Computed values

formula & system & functional & remark & result \\
\hline
α-cristobalite SiO2(101) with 4.9 single silanols per nm² & reaction O-SiH(NMe2)2* + NH2 → O-SiH(NMe2)(NMeCH2)* + NH3 (hydrogen abstraction by a radical; following O-H* + SiH(NMe2)3 → O-SiH(NMe2)2* + HNMe2; the grafted Si is bonded to one O of the surface), 1.63 nm² cell & r2SCAN+rVV10 & not checked against measurements; no other adsorption site was searched & E(pre-reaction complex) − E(surface) − E(gas-phase reactant) -0.24 eV \\
Si(100)-2×1 with both atoms of every dimer capped by a single H & reaction Si-H* + SiMe3Cl → Si-Cl* + SiHMe3 (ligand's swap with surface hydrogen), in-plane supercell area 1.18 nm² & ωB97M-V//r2SCAN+rVV10 with a CCSD(T) cluster correction & not checked against measurements & adsorption energy before reaction, E(adsorbed) − E(separated) -0.38 eV; energy of the separated products relative to the separated reactants 0.22 eV; energy of the adsorbed products relative to the separated reactants, before desorption -0.13 eV; product desorption energy 0.35 eV \\
clean Si(001)-(2×1) surface & reaction BH3(g) → BH2* + H* (dissociative adsorption; BH2 goes to the Ge atom and H to the Si atom) at neighbouring atoms of two dimers in one row (bare Si and bare Ge), in-plane supercell area 2.36 nm² & HSE06-D3(BJ)//r2SCAN+rVV10 & not checked against measurements & adsorption energy before reaction, E(adsorbed) − E(separated) -2.13 eV; energy of reaction, from isolated reactants to product -1.33 eV \\